DFT results

Compound, Symmetry, System, Functional, Remark, Result
Lu₂Pt, Pnma, -, r2SCAN, -, density of states N(E) averaged over approximately EF ± 0.4 eV 0.820 states/eV per atom
AsGaSZn, R3m, "(0001) plane strained biaxially by +1.6%, remaining dimensions unchanged", r2SCANh, -, calculated min. direct gap 1.808 eV
MoO₆Sr₃, P2₁/c, pressurized to 2 GPa, N12, -, calculated min. direct gap 2.514 eV
Cs2CuAuCl6, I4/mmm, -, MACE-MPA-0 (machine-learned potential), without LO-TO splitting, highest optical phonon frequency at Γ 381 cm^-1
MnHg3Se4, P-43m, +0.5% biaxial strain in the (111) plane, r2SCAN+rVV10, -, density of states N(E) averaged over approximately EF ± 0.2 eV 0.035 states/eV per atom; near-EF spin polarization 87.03 %; maximum atom-resolved spin moment 4.363 μB; total energy per atom referenced to zero strain 0.338 meV/atom; average of the two in-plane principal stresses (tension taken as positive) 0.401 GPa
VRh7, P-6m2, -, SevenNet-l3i5 (machine-learned potential), -, incompressibility 255 GPa
Pb6IrO, P-31m, -, PBEsol, -, elastic constant C33 61.84 GPa; elastic constant C44 3.72 GPa; Hill-averaged Poisson ratio 0.426; longitudinal sound velocity vl (polycrystalline) 2.204 km s⁻¹; aggregate shear-wave velocity VS 0.793 km s⁻¹; Debye temperature from elastic constants 90.83 K
AsMg₂P₃Pb₂, C2, -, MN15-L, -, conduction-band effective mass 0.12 m0